First-principles data

orthorhombic Cs2NiRh2S4 in Fmmm was studied in PBEsol+DMFT, where its largest persistent d-electron local moment in the paramagnet equals 0.284 Bohr magnetons, its max. d-shell μ_inst equals 1.225 Bohr magnetons and its mass enhancement m*/m equals 1.323.